Computed values

crystal, space group, case, method, remark, result
Σ89 (13 3 0)[001] symmetric tilt grain boundary in bcc Mo, -, -, LAK + Landauer transport, the same calculation in r2SCAN missed its lab check, specific resistance 0.780 fΩ m²; mean electron reflection probability 48.2 %; Landauer conductance per area 0.6180 ×10¹⁵ S/m²
B_Si substitutional defect at the (131) twin boundary in C54-type TiSi₂, -, "one solute atom per 0.73 nm², with a the shortest axis and c the longest", RPBE, not checked against measurements, segregation energy from a substitutional site in bulk TiSi2 (negative if bound) (most stable site) -0.92 eV
RuCp2 on bare Ru(0001), -, "coverage 0.99 per nm², intact", r2SCAN+rVV10, "partly dissociated, with a bond stretched by over 18%; at best metastable, as a reacted form is lower in r2SCAN+rVV10", net Bader charge on the adsorbate -0.57 e; work function change on adsorption -1.75 eV
Al(CH₃)₂ adsorbed on the Al/Co-terminated CoAl(110) surface, -, -, rev-vdW-DF2, "some starts fell apart, so it may be short-lived", shortest bond from adsorbate Al to surface Co 2.57 Å; shortest bond from adsorbate Al to surface Al 2.87 Å; Al-C bond length within the adsorbate 1.99 Å; C-H bond length within the adsorbate 1.10 Å
diamond cubic Si, Fd-3m, "interstitial As, charge 0, spin 1/2, about Cs symmetry, nucleus: Si with 4 Si at 2.36 Å, 5.29 Å from the atom with the most spin, mean of 2 alike", r2SCAN on HSE06 geometries, the isotropic part lacks core polarization, isotropic ²⁹Si hyperfine coupling a -16.2 MHz; axial ²⁹Si hyperfine coupling b (A∥ = a + 2b) -1.02 MHz
tetragonal P42/nmc Hf₀.₅Zr₀.₅O₂ with Al substituting 6.25% of the cation sites and charge-compensating vacancies on 1.56% of the O sites, -, "stress-free, one quasi-random Hf15Zr15Al2O63 cell", r2SCAN+rVV10, "not checked against measurements; the tetragonal cell is distorted, and is tetragonal only on average; the cell is held, and may deform if free", mean optical permittivity 4.80
gas-phase reaction In(OEt) → In(OH) + C2H4, -, -, ωB97M(2)//PBE0-D3(BJ), not checked against measurements, reaction enthalpy at 298 K 53.0 kJ/mol
Y3Pt2Ga9, Immm, "r2SCAN structure, axes a < b < c", HSE06 + Boltzmann transport with a constant relaxation time, the same calculation in r2SCAN missed its lab check on Hall coefficients for a constant mean free path; a component's sign depends on the scattering that is assumed; so anisotropic that a polycrystal's value can lie far from the mean, ordinary weak-field Hall coefficient at 295 K (negative if electron-like) (field along a) 2.16 ×10⁻¹⁰ m³/C; ordinary weak-field Hall coefficient at 295 K (negative if electron-like) (field along b) 1.64 ×10⁻¹⁰ m³/C; ordinary weak-field Hall coefficient at 295 K (negative if electron-like) (field along c) 0.249 ×10⁻¹⁰ m³/C; ordinary weak-field Hall coefficient at 295 K (negative if electron-like) (averaged over directions) 1.35 ×10⁻¹⁰ m³/C